HSE06 run on La₂PtCu [Amm2], ε_biax = -1.2% in the (100) plane finished: density of states within about 0.2 eV of the Fermi level = 0.736 states/eV per atom, mean Fermi velocity = 4.302 10⁵ m/s, energy relative to the unstrained cell = 1.546 meV/atom, mean in-plane stress, positive in tension = -0.874 GPa
SevenNet-0 (machine-learned potential) run on ordered Cs₀.₅Li₀.₅S [Imm2] finished: shear modulus (Hill average) = 2.95 GPa, Young's modulus (Hill average) = 8.10 GPa, Poisson's ratio (Hill average) = 0.372, longitudinal speed of sound in a polycrystal = 2.559 km/s, transverse speed of sound in a polycrystal = 1.156 km/s, elastic Debye temperature = 115.1 K
HSE06 run on LaYTe2F2 [P2/m] finished: volume = 26.6 Å³ per atom
HSE06 run on BeHf [Cmcm] finished: density of states within about 0.2 eV of the Fermi level = 0.718 states/eV per atom, mean Fermi velocity = 3.983 10⁵ m/s
PBEsol run on Y3Au2Ag [P4/mmm] (remark: without LO-TO splitting) finished: highest zone-center phonon = 167 cm⁻¹
PBEsol run on ordered PbS₀.₅Se₀.₅ [C2/m] (remark: without LO-TO splitting) finished: highest zone-center phonon = 203 cm⁻¹
r2SCAN+SOC run on Sc₄Sb₃S [Cmmm], lattice parameters set to Sc₄As₃S values finished: density of states within about 0.2 eV of the Fermi level = 0.282 states/eV per atom
MACE-MPA-0 (machine-learned potential) run on C15 LaNi2 [Fd-3m] finished: lowest optical phonon at the zone centre (negative if imaginary) = 89.90 cm⁻¹